karrooite (MgTi₂O₅) by r²SCAN => high-frequency relative permittivity 4.70, wavenumber of the lowest optical phonon at the Γ point 120 cm^-1, maximum zone-center phonon frequency with LO-TO splitting 904 cm^-1, frequency of the softest polar mode 124 cm^-1, Δn(0) 0.83
monoclinic Cu₂Be₅SiO₈ (P2/m) by r2SCAN+U => elastic shear modulus 115 GPa, elastic modulus (E) 292 GPa
cubic Lu₄Cu₃ZnSn₄ (P-43m) by r²SCAN => E_form -0.57 eV/atom
monoclinic NiCr₂O₇ (P2₁) by r2SCAN+U => incompressibility 33 GPa
monoclinic Li₂VO₃ (C2/m) by r2SCAN+U => V/N 8.6 Å3/atom
Be5Ge2N6 (P21212) by HSE => net magnetic moment μ 0.00 μ_B/atom
tetragonal SrPbSe₂ (I4₁/amd) by r2SCAN+rVV10 => V/N 29.8 Å3/atom
Bi3Sb6Te (R3m) by r2SCAN+rVV10 => degree of current spin polarization (negative when minority-spin dominated) 0.00 %, v_F (rms) 8.00 10⁵ m/s, smallest principal plasma frequency 3.51 eV, ρλ product 19.4 10⁻¹⁶ Ω m², resistivity times electron mean free path along the axis where the product is smallest 16.3 10⁻¹⁶ Ω m², resistivity × electron MFP, worst axis 31.5 10⁻¹⁶ Ω m²
orthorhombic HBr (Pnma) by r2SCAN+D4 => crystallographic density D_x 2.98 g cm⁻³, energy above the lowest-energy combination of other phases -180 meV/atom; vs experimental value: HBr (cubic, Fm-3m): density 2.78 g/cm³ (100 K)
monoclinic BaCdTe₂ (C2/c) by HSE => theoretical band gap 2.33 eV
orthorhombic La₂Co₂O₅ (Pnma), temperature: 300 by Boltzmann equation in r2SCAN+U (remark: without scattering by spins) => isotropically averaged lattice contribution to the thermal conductivity at room temperature (DFT+U, r2SCAN functional) 2.10 W/(m K), κ_lat along the lowest-conductivity axis (T = 300 K, BTE, r²SCAN+U) 1.81 W/(m K), κ_lat anisotropy ratio (max/min) at room temperature from BTE calculations using r2SCAN with a Hubbard U correction 1.33
monoclinic PbS₅ (P2₁/m) by optB86b-vdW => E_form -0.14 eV/atom
monoclinic KCaVO₄ (P2₁/c), temperature: 300 by r²SCAN => c-axis phonon thermal conductivity κ_ph at room temperature (Boltzmann transport equation, r²SCAN meta-GGA) 0.84 W/(m K)
trigonal ZnInNS (P3m1) by HSE (remark: or more) => minimum vertical separation between the two lowest conduction bands near the CBM (HSE06) 3 eV
tetragonal ThSn₂N (P4/nmm) by r2SCAN+rVV10 => maximum plasma frequency over all directions 7.38 eV, plasma frequency anisotropy (ω_p,max − ω_p,min) 6.55 eV
Sc2Mo3GeB2 (I-42m) by r²SCAN => V/N 14.2 Å3/atom
monoclinic CuInSn₂S₄ (P2₁/c), NSP calculation by r2SCAN+rVV10 => incompressibility 44 GPa
tetragonal Mg₂HgZnTe₄ (I-4) by r2SCAN+rVV10 => net magnetic moment μ 0.00 μ_B/atom
monoclinic Bi₃SbTe₆ (P2₁/m) by r2SCAN+rVV10 with the gap of HSE06, with independent particles => film extinction coefficient at 193 nm 1.45, film refractive index at 193 nm 1.01
trigonal BaLa₄Si₃O₁₃ (P-3) by r²SCAN => crystallographic density D_x 5.38 g cm⁻³, energy above the lowest-energy combination of other phases -25 meV/atom, cohesion energy 6.82 eV/atom
parawollastonite (CaSiO₃) by r²SCAN => incompressibility 103 GPa; vs experimental value: CaSiO3 (perovskite, Pm-3m): bulk modulus 246 GPa (298 K, extrapolated to zero pressure (unquenchable phase), K0' fixed at 4, XRD compression)
tetragonal KNaFeGeO₄ (I-4) by r2SCAN+U (remark: the magnetic order is undecided) => net magnetic moment μ 0.50 μ_B/atom
alpha-B₂O₃ by HSE => theoretical E_g (direct) 8.71 eV
triclinic TaV₃O₁₀ (P1), gap: G0W0, wavelength: 248, period: 100, width: 30, height: 150 by Meep, on r2SCAN+U with the gap of G₀W₀@r2SCAN => wire-grid PER at 248 nm 48.0 dB, wire-grid polarizer transmittance at 248 nm 41 %
Si12C13P (I-4), (210) surface by r²SCAN => surface energy per unit area 3.23 J/m2
orthorhombic Be₂NiO₃ (Cmc2₁) by r²SCAN => E_form -2.26 eV/atom
tetragonal CrTiVO₆ (P4₂nm) by r2SCAN+U => V/N 10.0 Å3/atom
Fe2Pd (Cmcm) by r²SCAN => E_form -0.03 eV/atom
tetragonal RhGa₅ (I4/mcm) by r²SCAN => phonon-limited resistivity at room temperature along the most conductive direction (r2SCAN) 51.40 micro-ohm cm, resistivity anisotropy ρ_max/ρ_min (r2SCAN) 1.52, r2SCAN electron-phonon resistivity at 77 K in the Ziman approximation 12.93 micro-ohm cm, r2SCAN relative temperature coefficient of the electron-phonon resistivity, d(ln ρ)/dT, at room temperature 0.349 % per K, r2SCAN Drude scattering time τ at room temperature 4.4 fs, unscreened plasma frequency ω_p from the r²SCAN functional 4.07 eV
orthorhombic NaP₃ (C222₁) by r²SCAN => crystallographic density D_x 1.99 g cm⁻³, energy above the lowest-energy combination of other phases 97 meV/atom, cohesion energy 3.06 eV/atom
tetragonal Co₃RuGa₄ (I4/mmm) by GGA-PBEsol => net magnetic moment μ 0.00 μ_B/atom
K3LiMgP14 (P1) by LAK => V/N 27.2 Å3/atom